Simulation summary

r2SCAN predicts that Sc₄RuCu₂Ga [R-3m] has a modulus of elasticity in shear of 50.1 GPa, an E of 130 GPa, a Poisson ratio (ν) of 0.29, a volumetric mass density of 5.75 g/cm3, a bulk modulus under hydrostatic loading of 105 GPa and an AU of 0.27.

r2SCAN gives LiScPdSn [F-43m] a modulus of elasticity in shear of 55.6 GPa, an E of 141 GPa, a Poisson ratio (ν) of 0.26, a volumetric mass density of 6.72 g/cm3, a bulk modulus under hydrostatic loading of 99.5 GPa and an AU of 1.4.

r2SCAN gives La₄Ge₅Si₂ [P2/m] a modulus of elasticity in shear of 44.2 GPa, an E of 110 GPa, a Poisson ratio (ν) of 0.25, a volumetric mass density of 6.17 g/cm3, a bulk modulus under hydrostatic loading of 72.1 GPa and an AU of 0.49.

r2SCAN predicts that Sr2ScTaS6 [P21/c] has a modulus of elasticity in shear of 39.9 GPa, an E of 102 GPa, a Poisson ratio (ν) of 0.28, a volumetric mass density of 4.35 g/cm3, a bulk modulus under hydrostatic loading of 75.2 GPa and an AU of 0.27.